First-principles data

Compound; Symmetry; Case; Theory; Theoretical band gap [eV]
NbRuP(010) surface; Pnma; 3.7 Å slab; TM; 0.00